Simulation summary

Within DFT (PBEsol), Sc5SbBi4 (Immm) is found to have a formation energy per atom of -0.78 eV/atom.
Within MACE-MPA-0 (machine-learned potential), Ru2CaGe2 (I4/mmm) is found to have a formation energy per atom of -0.52 eV/atom.
Within DFT (PBEsol), CaZn3S4 (Amm2) is found to have a formation energy per atom of -1.01 eV/atom.
VReS3Te (P3m1) was studied in r2SCAN+D3(BJ), where its formation energy per atom equals -0.57 eV/atom.
Within SevenNet-0 (machine-learned potential), YLiCs2I6 (Fm-3m) is found to have a formation energy per atom of -1.59 eV/atom.
TlLiRbSb (R3m) was studied in WC, where its formation energy per atom equals -0.38 eV/atom.
CaGa2Sb2O7 (R32) was studied in DFT (LDA), where its formation energy per atom equals -2.14 eV/atom.
Within TPSS, VRu4HfN6 (P3m1) (remark: doubtful: it includes the strain energy of another functional's geometry) is found to have a formation energy per atom of -0.03 eV/atom.
Within PET-MAD-S 1.6 (machine-learned potential), Ga2SbN2As (P3m1) is found to have a formation energy per atom of 0.23 eV/atom.
Ti2Y2SiGe (Imma) was studied in MACE-MPA-0 (machine-learned potential), where its formation energy per atom equals -0.70 eV/atom.
Ni2In-type CoMnGe was studied in DFT (r2SCAN), where its formation energy per atom equals -0.20 eV/atom.
AuInTe2 (P1) was studied in DFT (LDA), where its formation energy per atom equals -0.12 eV/atom.
Zn2SO (Pm) was studied in MACE-MPA-0 (machine-learned potential), where its formation energy per atom equals -1.13 eV/atom.
Within PET-OMAD-S (machine-learned potential), BaPt2 (Fd-3m) is found to have a formation energy per atom of -0.72 eV/atom.
Within PET-MAD-S 1.6 (machine-learned potential), CaGaAlS4 (P4/nbm) is found to have a formation energy per atom of -1.48 eV/atom.
Within PET-MAD-S 1.6 (machine-learned potential), Rh7Al (Fm-3m) is found to have a formation energy per atom of -0.28 eV/atom.
Zn2MgS3 (Cmc21) was studied in r2SCAN+D3(BJ) (remark: doubtful: it includes the strain energy of another functional's geometry), where its formation energy per atom equals -1.25 eV/atom.
Mo2TiSi2C5 (P3m1) was studied in vdW-DF-cx, where its formation energy per atom equals 0.10 eV/atom.
Within DFT (r2SCAN), Au3PdN (Pm-3m) is found to have a formation energy per atom of 0.61 eV/atom.
Within optB88-vdW, IrRuSrSe6 (P312) is found to have a formation energy per atom of -0.50 eV/atom.
Within DFT (r2SCAN), CuTaGe (P63/mmc) is found to have a formation energy per atom of 0.00 eV/atom.
Within DFT (PBEsol), Hf2SnSb3 (P-4m2) is found to have a formation energy per atom of -0.43 eV/atom.
V2Ir3Ga (P4/mmm) was studied in vdW-DF2, where its formation energy per atom equals -0.42 eV/atom.
Sb3GaPAs3 (R3m) was studied in DFT (LDA) (remark: doubtful: it includes the strain energy of another functional's geometry), where its formation energy per atom equals 0.15 eV/atom.
Within DFT (PBEsol), gallium bismuthide (GaBi) (P4/nmm) is found to have a formation energy per atom of 0.04 eV/atom.
Sn2CSi5 (P-42m) was studied in TM, where its formation energy per atom equals 0.35 eV/atom.
Within r2SCAN+SOC, MoSi2-type PdTi2 is found to have a formation energy per atom of -0.47 eV/atom.
BiAgKCl6 (C2) was studied in r2SCAN+SOC, where its formation energy per atom equals -1.13 eV/atom.
Pd2CuIn (I4/mmm) was studied in N12, where its formation energy per atom equals -0.46 eV/atom.
Ni7Co (Cmmm) was studied in DFT (r2SCAN) (remark: doubtful: the run may have ended in a false, metastable or unconverged electronic or spin state), where its formation energy per atom equals 0.04 eV/atom.
PbRhHfLi (F-43m) was studied in DFT (PBEsol), where its formation energy per atom equals -0.50 eV/atom.
RuMoSi (I4mm) was studied in r2SCAN+D3(BJ)-ATM, where its formation energy per atom equals -0.41 eV/atom.